DFT results

We ran r²SCAN+rVV10 on a surface Si atom (bonded to 4 Ti and Si, and to Ti of the adsorbate; 0.1 Å above the adsorbate-free surface's top heavy atom) beside reacted TiCp(NMe2)3 (split into C6H18N3Ti (on Si and Ti) and C5H5 (on Ti)) on bare C54-TiSi2(001) (coverage 0.64 per nm²) (remark: the thin slab distorts; the surface is metastable, as it has a lower form; other products may be lower) and found that its length of the shortest silicon–titanium bond is 2.60 angstrom, its largest bond length d(Si–Ti) is 2.99 angstrom, its Si–Si bond length is 2.60 angstrom and its d(Si–Ti_ads) is 2.52 angstrom.